Simulation summary

When TlSbP2Se6 (P21) is calculated with a photodiode's simulation (drift-diffusion, with HSE06's gap and AMSET on r2SCAN's bands), the bandwidth (BW) as a photodiode is 0.47 GHz, the bandwidth-efficiency product is 0.47 GHz, the saturation photocurrent per unit area is 55.6 A/cm² and the QE at 355 nm is 100 %.

When orthorhombic MgGeN2 (wavelength: 355, thickness: 2000, diameter: 50, bias: 3, gap: HSE06, bands: hse06) is calculated with a photodiode's simulation (drift-diffusion, with HSE06's gap and carriers and r2SCAN's spectrum) (remark: for evenly absorbed light, since the calculation absorbs none), the bandwidth (BW) as a photodiode is 6.18 GHz and the saturation photocurrent per unit area is 831.2 A/cm².